{"compound": "zinc-blende ZnSe", "space_group": "F-43m", "system": "Si on Zn's site", "method": "DD-RSH-CAM", "distance from the Si atom to its nearest neighbour, Se (charge +2) [Å]": 2.29, "displacement of the Si atom from the lattice site (charge +2) [Å]": 0.01, "distance from the Si atom to its nearest neighbour, Se (charge 0) [Å]": 2.52, "displacement of the Si atom from the lattice site (charge 0) [Å]": 0.43}